Relaxed structures from a DFT study of these cases:
- an O vacancy with added F near the interface of amorphous HfO2 on amorphous Al2O3
- an O vacancy near the interface of amorphous HfO2 on amorphous Al2O3

They can include metastable forms and reference structures, such as a clean host or a free molecule. Learned potentials proposed many of the starting structures, and made any amorphous part.

A periodic cell (Al52FHf40O157, charge +1), relaxed in HSE06:
250
Lattice="11 0 0 0 11 0 0 0 23.3476" pbc="T T T"
Al 3.306 7.15 0.016
O 0.752 4.507 0.157
Hf 0.042 6.536 0.25
Hf 1.186 9.482 0.308
Hf 4.682 2.272 0.423
O 2.408 0.155 0.523
O 9.666 3.066 0.511
O 3.747 5.44 0.525
O 7.116 7.257 0.618
Hf 8.156 1.838 0.808
Hf 4.486 9.982 0.974
Hf 8.05 8.936 1.063
O 1.736 7.603 1.158
O 10.016 8.188 1.151
O 4.401 7.799 1.345
O 8.557 10.976 1.482
O 7.448 4.97 1.573
O 0.97 1.923 1.658
Hf 5.329 5.783 1.839
O 6.289 9.804 1.79
O 5.032 3.726 1.946
O 4.381 1.113 1.998
O 10.158 5.596 2.006
Hf 0.045 3.741 2.141
O 0.833 9.866 2.314
O 7.029 1.75 2.622
Hf 2.287 0.674 2.72
O 3.393 9.891 2.655
O 1.611 4.389 3.053
Hf 2.861 7.947 3.057
Hf 10.62 8.363 3.135
O 8.405 9.019 3.153
Hf 8.421 5.246 3.299
O 3.87 6.231 3.335
Hf 7.327 10.866 3.341
O 9.503 3.46 3.53
O 6.569 6.421 3.489
Hf 5.224 2.581 3.637
O 1.111 7.193 3.666
O 3.395 1.795 4.09
O 9.392 6.947 4.162
O 7.035 3.961 4.319
O 1.167 0.823 4.402
O 8.886 0.542 4.481
O 4.47 4.186 4.591
Hf 2.571 5.079 4.599
Hf 7.431 7.907 4.7
O 6.315 9.711 4.721
Hf 8.309 2.491 5.026
O 3.165 8.409 4.973
O 10.717 9.141 4.982
O 6.366 1.547 5.138
Hf 10.669 0.096 5.464
Hf 5.744 5.509 5.547
O 1.79 3.459 5.558
O 7.75 6.01 5.725
O 5.7 7.511 5.813
O 4.079 0.183 6.034
Hf 2.527 1.556 6.006
O 1.353 6.076 6.028
Hf 4.588 9.218 5.991
Hf 10.512 7.174 6.066
O 10.194 2.042 6.218
O 10.067 5.096 6.201
O 8.513 8.583 6.193
O 3.833 5.592 6.636
O 4.157 2.716 6.819
O 1.317 10.988 6.793
O 8.069 3.196 6.865
Hf 0.592 4.03 7.052
Hf 5.519 1.205 7.16
O 0.848 8.206 7.347
O 9.793 10.604 7.367
O 7.583 0.813 7.491
O 6.268 4.994 7.474
Hf 8.397 5.11 7.486
Hf 7.843 9.823 7.517
O 5.804 10.045 7.646
Hf 2.469 6.921 7.653
O 9.527 6.964 7.834
O 3.675 8.609 7.836
O 1.579 2.33 7.872
Hf 9.252 1.791 8.097
Hf 4.582 4.169 8.218
O 1.591 5.184 8.347
Hf 0.555 9.974 8.338
O 10.036 3.72 8.456
O 3.898 0.688 8.62
O 5.753 2.546 8.744
O 4.068 5.973 9.296
O 8.283 9.201 9.312
O 10.688 0.753 9.393
Hf 4.335 9.835 9.384
Hf 2.392 1.63 9.589
O 8.439 5.545 9.57
O 3.191 3.527 9.654
O 2.067 10.319 9.728
O 8.305 2.412 9.845
O 1.854 7.182 9.829
Hf 9.312 7.456 9.801
O 10.865 8.775 9.939
O 5.833 8.442 10.045
Hf 2.215 5.216 10.297
O 5.892 10.994 10.351
Hf 9.394 3.922 10.497
Hf 5.768 2.076 10.716
O 0.619 4.084 10.677
O 5.624 4.08 10.95
Hf 4.73 7.005 10.895
O 3.598 8.741 11.065
Hf 7.237 9.678 11.088
O 3.864 1.583 11.201
F 10.426 6.313 11.22
Hf 1.529 8.715 11.232
Hf 10.383 0.581 11.373
O 1.362 1.523 11.473
O 8.377 7.947 11.508
O 8.399 0.241 11.716
O 10.084 2.531 11.912
O 3.232 6.01 11.973
O 8.343 4.529 12.142
O 6.256 6.495 12.113
Al 0.744 3.195 12.21
Al 6.593 4.741 12.188
O 0.172 9.98 12.241
O 6.66 2.128 12.607
Al 2.864 1.314 12.682
O 1.173 7.395 12.852
Al 10.753 6.327 12.985
Al 7.543 7.405 13.023
O 6.844 9.152 13.012
Al 8.301 1.402 13.242
O 0.418 4.723 13.211
O 2.157 2.954 13.321
O 2.25 10.66 13.296
O 4.393 0.743 13.608
Al 2.831 6.656 13.64
O 10.001 0.746 13.661
O 9.083 6.459 13.662
O 6.658 4.571 13.953
Al 8.448 4.566 14.05
O 3.615 8.272 13.972
Al 0.506 10.688 13.987
Al 5.791 1.635 14.111
O 8.802 2.837 14.265
Al 3.701 10.136 14.265
O 7.168 0.543 14.466
O 4.433 5.907 14.45
Al 1.526 4.089 14.707
Al 6.905 9.799 14.669
O 6.797 7.331 14.755
O 0.92 1.214 15.026
Al 10.311 2.107 15
O 1.993 5.846 15.047
Al 4.959 7.593 15.007
Al 5.404 4.633 15.166
O 5.258 9.561 15.293
O 10.908 9.633 15.261
O 5.302 2.801 15.393
O 10.911 3.776 15.49
O 8.285 9.198 15.602
O 8.499 5.19 15.829
O 3.21 10.905 15.792
Al 8.263 7.32 15.881
O 2.512 3.237 15.978
Al 2.298 1.397 16.069
O 10.032 7.08 16.229
O 9.651 1.196 16.341
Al 9.361 10.409 16.39
Al 10.3 5.188 16.496
Al 0.1 8.452 16.548
O 4.35 7.354 16.653
Al 2.334 6.278 16.807
O 5.884 4.916 16.891
Al 4.4 10.346 17.035
Al 5.559 2.4 17.171
O 1.677 7.934 17.167
Al 7.661 4.695 17.349
O 7.295 2.878 17.361
O 0.793 5.525 17.371
O 5.405 0.725 17.453
O 7.404 7.163 17.473
Al 8.526 1.652 17.582
O 8.045 10.972 17.626
O 10.375 9.684 17.666
O 2.56 1.594 17.77
Al 2.594 3.429 17.785
Al 5.654 7.619 17.796
O 3.247 5.201 17.902
O 9.65 4.427 17.999
O 5.539 9.329 18.017
O 2.982 10.101 18.195
O 4.458 3.187 18.414
Al 4.949 4.992 18.471
Al 2.155 8.683 18.698
Al 6.847 10.3 18.687
O 1.226 3.559 18.958
Al 0.208 5.044 19.045
O 9.139 2.076 19.146
O 7.641 5.141 19.085
O 5.364 6.6 19.173
Al 2.714 0.529 19.257
Al 8.02 7.004 19.28
Al 10.725 10.392 19.254
O 0.882 0.66 19.537
O 9.73 6.949 19.544
O 7.626 8.887 19.494
Al 8.85 3.865 19.607
O 0.726 9.015 19.702
O 3.091 7.924 19.946
O 1.132 6.277 19.972
O 6.723 0.445 20.116
Al 1.031 2.322 20.202
O 2.779 1.999 20.309
O 5.372 4.454 20.279
Al 3.999 3.226 20.393
O 9.474 10.805 20.397
Al 8.281 1.299 20.541
Al 0.031 7.583 20.469
O 3.799 10.648 20.539
O 10.307 4.239 20.559
Al 2.707 6.319 20.785
O 7.873 3.068 20.892
Al 5.742 6.111 20.988
O 7.278 7.005 21.013
O 2.998 4.542 21.122
Al 3.998 8.896 21.146
Al 7.255 8.745 21.199
Al 5.297 0.314 21.261
O 5.086 2.259 21.429
O 5.672 9.386 21.554
Al 6.402 3.504 21.654
O 4.331 6.97 21.724
O 0.486 2.414 21.906
Al 9.545 10.644 22.137
O 0.097 8.102 22.189
O 8.478 1.02 22.319
Al 10.379 3.866 22.355
O 6.396 5.111 22.414
O 1.939 6.342 22.428
O 8.397 9.322 22.429
O 9.443 5.537 22.726
O 3.126 8.964 22.783
Al 2.502 4.56 22.89
O 0.079 10.96 22.887
O 5.157 0.389 23.036
O 2.82 2.798 23.226
Al 1.341 1.549 23.27
O 6.614 2.729 23.309
Al 7.776 5.739 23.326

A periodic cell (Al52FHf40O157, charge +1), relaxed in HSE06:
250
Lattice="11 0 0 0 11 0 0 0 23.3476" pbc="T T T"
Al 3.309 7.164 0.017
O 0.756 4.518 0.152
Hf 0.046 6.553 0.234
Hf 1.189 9.506 0.33
Hf 4.692 2.287 0.428
O 2.41 0.175 0.53
O 9.674 3.073 0.511
O 3.756 5.456 0.528
O 7.126 7.264 0.602
Hf 8.168 1.841 0.796
Hf 4.51 9.991 0.968
O 10.047 8.223 1.14
Hf 8.065 8.941 1.067
O 1.736 7.614 1.165
O 4.414 7.823 1.333
O 8.581 10.982 1.472
O 7.462 4.982 1.567
O 0.993 1.943 1.679
Hf 5.344 5.808 1.846
O 6.313 9.819 1.789
O 4.4 1.139 2.001
O 5.055 3.748 1.952
O 10.181 5.637 2.006
Hf 0.075 3.773 2.146
O 0.861 9.867 2.339
O 7.063 1.761 2.623
O 3.417 9.924 2.64
Hf 2.344 0.717 2.74
O 1.631 4.406 3.07
Hf 2.884 7.986 3.058
Hf 10.651 8.34 3.129
O 8.44 9.022 3.15
Hf 8.429 5.259 3.294
O 3.891 6.266 3.317
Hf 7.386 10.88 3.343
O 9.537 3.485 3.526
O 6.597 6.444 3.493
Hf 5.283 2.626 3.653
O 1.16 7.195 3.701
O 3.47 1.827 4.126
O 9.412 6.953 4.177
O 7.088 3.972 4.333
O 1.259 0.843 4.442
O 8.953 0.554 4.478
O 4.516 4.224 4.611
Hf 2.616 5.14 4.605
Hf 7.456 7.92 4.715
O 6.351 9.741 4.71
O 3.218 8.502 4.95
Hf 8.373 2.506 5.033
O 10.765 9.147 4.971
O 6.433 1.575 5.16
Hf 10.752 0.097 5.462
O 1.895 3.509 5.585
Hf 5.732 5.539 5.64
O 7.752 6.049 5.771
O 5.754 7.569 5.85
O 1.349 6.059 6.046
Hf 4.64 9.27 5.996
O 4.16 0.252 6.076
Hf 2.609 1.616 6.066
Hf 10.541 7.191 6.062
O 10.275 2.06 6.169
O 10.081 5.113 6.175
O 8.562 8.633 6.186
O 3.833 5.821 6.503
O 1.397 0.015 6.828
O 8.131 3.191 6.894
O 4.319 2.803 6.991
Hf 0.656 4.128 7.038
Hf 5.63 1.235 7.17
O 0.913 8.201 7.32
O 9.888 10.617 7.399
O 7.714 0.828 7.476
O 6.298 4.993 7.535
Hf 8.443 5.123 7.482
Hf 7.904 9.845 7.539
Hf 2.557 6.945 7.635
O 5.872 10.108 7.668
O 1.596 2.409 7.846
O 9.554 6.994 7.837
O 3.705 8.676 7.83
Hf 9.42 1.789 8.047
Hf 0.636 9.934 8.341
O 10.083 3.772 8.429
O 1.532 5.327 8.408
Hf 4.861 4.035 8.581
O 3.881 0.758 8.658
O 5.97 2.368 8.91
O 4.147 5.897 9.326
O 10.96 0.793 9.37
O 8.348 9.241 9.351
Hf 4.296 9.901 9.4
Hf 2.251 1.599 9.582
O 8.485 5.527 9.561
O 3.165 3.486 9.692
O 2.114 10.322 9.735
Hf 9.349 7.46 9.805
O 2.201 7.287 9.95
O 10.974 8.663 9.926
O 8.791 2.178 9.964
O 5.793 8.454 10.019
Hf 2.262 5.226 10.289
O 5.849 10.954 10.409
Hf 9.502 3.96 10.506
O 0.654 4.078 10.664
O 5.631 3.996 10.791
Hf 5.596 1.91 10.866
Hf 4.559 7.137 10.89
Hf 7.221 9.63 11.09
O 3.719 1.493 11.244
F 10.43 6.26 11.209
O 3.638 8.947 11.218
Hf 10.21 0.812 11.297
Hf 1.541 8.878 11.349
O 1.281 1.548 11.528
O 8.345 7.896 11.495
O 8.26 0.27 11.762
O 3.205 5.96 12.029
O 6.142 6.499 12.037
O 10.13 2.677 12.07
O 8.257 4.48 12.064
Al 6.514 4.754 12.072
O 0.01 10.121 12.103
Al 0.801 3.252 12.237
Al 2.723 1.27 12.722
O 6.481 2.086 12.685
O 1.111 7.466 12.863
Al 10.727 6.352 12.986
Al 7.46 7.353 12.991
O 6.805 9.112 13.005
O 0.493 4.795 13.194
O 2.132 10.508 13.199
Al 8.132 1.338 13.322
O 2.18 2.972 13.346
O 9.026 6.4 13.612
O 4.225 0.709 13.667
O 9.84 0.739 13.671
Al 2.773 6.617 13.66
O 6.571 4.601 13.859
Al 0.351 10.68 13.889
Al 8.354 4.546 13.993
O 3.536 8.227 13.994
Al 5.632 1.575 14.195
O 8.648 2.815 14.279
Al 3.572 10.06 14.26
O 7.022 0.489 14.513
O 4.368 5.901 14.492
Al 1.488 4.088 14.715
O 6.735 7.322 14.745
Al 6.824 9.728 14.677
O 0.866 1.208 14.896
Al 10.218 2.108 14.934
Al 4.888 7.573 15.033
Al 5.377 4.639 15.139
O 1.936 5.84 15.076
O 10.825 9.628 15.206
O 5.167 9.529 15.287
O 5.227 2.835 15.382
O 10.825 3.78 15.411
O 8.223 9.177 15.607
O 8.417 5.193 15.799
O 3.05 10.808 15.782
Al 8.205 7.296 15.876
Al 2.193 1.348 16.049
O 2.409 3.198 15.99
O 9.984 7.07 16.186
O 9.622 1.198 16.319
Al 9.31 10.406 16.358
Al 10.23 5.171 16.462
Al 0.051 8.453 16.506
O 4.32 7.372 16.691
Al 2.248 6.255 16.823
O 5.843 4.902 16.883
Al 4.34 10.319 16.999
Al 5.497 2.422 17.151
O 1.619 7.923 17.153
O 5.284 0.751 17.292
Al 7.623 4.67 17.341
O 7.241 2.859 17.358
O 0.709 5.507 17.366
O 7.37 7.162 17.48
Al 8.492 1.65 17.563
O 10.344 9.694 17.629
O 8.005 10.97 17.609
O 2.475 1.556 17.753
Al 2.534 3.392 17.787
Al 5.629 7.637 17.816
O 3.185 5.186 17.892
O 9.571 4.386 17.952
O 5.535 9.358 18.018
O 2.962 10.077 18.204
O 4.399 3.181 18.407
Al 4.893 4.997 18.453
Al 2.119 8.664 18.685
Al 6.88 10.247 18.709
O 1.165 3.551 18.954
Al 0.148 5.05 19.047
O 9.117 2.054 19.128
O 7.607 5.128 19.08
O 5.325 6.596 19.174
Al 10.695 10.383 19.231
Al 2.684 0.513 19.252
Al 8.011 6.966 19.276
O 9.732 6.871 19.512
O 7.648 8.852 19.506
O 0.856 0.638 19.558
Al 8.811 3.839 19.589
O 0.676 8.991 19.666
O 3.055 7.927 19.949
O 1.119 6.258 19.97
O 6.703 0.43 20.092
Al 1.004 2.312 20.2
O 2.754 2 20.283
O 5.346 4.448 20.263
Al 3.974 3.224 20.387
O 9.447 10.785 20.381
Al 8.262 1.284 20.528
O 10.261 4.222 20.549
Al 0.008 7.561 20.453
O 3.779 10.651 20.539
Al 2.691 6.319 20.785
O 7.833 3.043 20.862
Al 5.722 6.099 20.978
O 7.268 6.983 21.008
O 2.984 4.543 21.124
Al 3.98 8.897 21.141
Al 7.246 8.721 21.213
Al 5.281 0.313 21.25
O 5.066 2.256 21.42
O 5.663 9.382 21.535
Al 6.382 3.497 21.639
O 4.322 6.976 21.716
O 0.488 2.422 21.912
Al 9.545 10.636 22.125
O 0.073 8.091 22.163
O 8.482 1.019 22.304
Al 10.377 3.872 22.354
O 6.387 5.103 22.403
O 1.94 6.356 22.431
O 8.39 9.32 22.427
O 9.443 5.539 22.721
O 3.122 8.976 22.784
Al 2.508 4.574 22.896
O 0.074 10.957 22.884
O 5.163 0.398 23.028
O 2.828 2.813 23.233
Al 1.35 1.57 23.284
O 6.619 2.728 23.297
Al 7.771 5.739 23.31
